Computed values

## reaction Ru(tmm)(CO)3* + O* → Ru(CO)3* + CH2C(CH2)CH2O* on Ru(10-15), tmm: trimethylenemethane
RPBE//rev-vdW-DF2 results
remark: the saddle is only one stage's, and another may be higher; a much lower path may exist; DFT didn't follow the whole path
ETS − EIS, with the reactants adsorbed separately as the initial state: 3.20 eV